[LAK on r²SCAN geometries] a-InGaZnO4 cooled at a rate of 3 × 10¹² K/s, Ga atom (bonded to 4 O; 3.58 Å from the defect) at interstitial H (charge -1; as H on metal; nearest metals In at 1.9 Å, Zn at 1.9 Å, Zn at 2.5 Å, In at 3.2 Å and In at 3.3 Å) (remark: such values missed their lab check; a learned potential made the glass; usually not the lowest form at this charge; includes a lasting rearrangement of the glass): quadrupole interaction constant C_Q of the ⁷¹Ga nucleus = -20.8 MHz